Simulation summary

CaInI3 (Cmcm); DFT-PBEsol (remark: without LO-TO splitting); highest zone-center phonon frequency 191 cm-1
Hf2NbIrO8 (Cmm2); PET-OMAD-S (machine-learned potential); volume 11.8 Å³/atom